{"formula": "MoCl3F3 + HCl → MoCl4F2 + HF (gas-phase protonolysis)", "xc": "ωB97X-D3(BJ)", "Mo-Cl bond length in the first product (bond formed by the reaction) [Å]": 2.26, "Mayer bond order of the new Mo-Cl bond in the first product": 1.16, "net atomic charge of Mo in the first product by Hirshfeld partitioning [e]": 0.85, "newly formed H–F bond distance in product 2 [Å]": 0.93, "H-F Mayer BO (bond formed, product 2)": 0.97}
{"formula": "MoO2Cl2 + CH3SH → MoO2(CH3S)Cl + HCl (gas-phase protonolysis)", "xc": "ωB97X-D3(BJ)", "Mo–Cl interatomic distance for the bond that reacts in the first reactant [Å]": 2.24, "Mayer bond order of the reacting Mo-Cl bond in the first reactant": 1.00, "Hirshfeld partial charge on the Mo atom of the first reactant [e]": 0.89, "length of the hydrogen–sulfur bond that reacts in the second reactant [Å]": 1.34, "H-S Mayer BO (reacting bond, reactant 2)": 0.98}